Computed values

According to DFT (r2SCAN), hexagonal Pd₂HfSb in P6₃/mmc has a Fermi-level density of states of 0.55 per eV per atom.
At the DFT (r2SCAN) level, orthorhombic MnFeGe in Pnma shows a Fermi-level density of states of 0.31 per eV per atom.
According to DFT (r2SCAN), Sr2PtAg2 in Cmcm has a Fermi-level density of states of 0.39 per eV per atom.
According to DFT (r2SCAN), orthorhombic TiRhPtCu in Pmmm has a Fermi-level density of states of 0.17 per eV per atom.
At the DFT (r2SCAN) level, cubic Ru₂AlGe in Fm3̄m shows a Fermi-level density of states of 0.46 per eV per atom.
According to DFT (r2SCAN), hexagonal EuNi₂Cu₃ in P6/mmm has a Fermi-level density of states of 0.94 per eV per atom.
At the DFT (r2SCAN) level, monoclinic Y₆GeAs₅ in C2/m shows a Fermi-level density of states of 0.32 per eV per atom.
At the DFT (r2SCAN) level, hexagonal ScIr₄B in P6/mmm shows a Fermi-level density of states of 0.70 per eV per atom.
According to DFT (r2SCAN), tetragonal ordered SrGa₃.₅Al₀.₅ in P4̄m2 has a Fermi-level density of states of 0.18 per eV per atom.
According to DFT (r2SCAN), tetragonal Co₂CuAl₃ in P4/mmm has a Fermi-level density of states of 0.24 per eV per atom.
At the DFT (r2SCAN) level, CaLa2Zn8 in Immm shows a Fermi-level density of states of 0.59 per eV per atom.
At the DFT (r2SCAN) level, orthorhombic YAgAl in Pnma shows a Fermi-level density of states of 0.51 per eV per atom.